Calculated properties

ZrMnAl in Amm2, #38 | DFT (r2SCAN) | d ln M/d ln V 1.16 | hydrostatic bulk modulus 97.5 GPa